First-principles data

amorphous Al2O3 with 7.2 F per nm², surface F atom (bonded to Al; 0.3 Å above the adsorbate-free surface's top heavy atom) beside intact adsorbed NH3, coverage 0.90 per nm²
functional: r2SCAN+rVV10
remark: one small patch, and a learned potential made the glass; the surface is metastable, as it has a lower form; a bond of the surface opens
F–Al bond length: 1.67 Å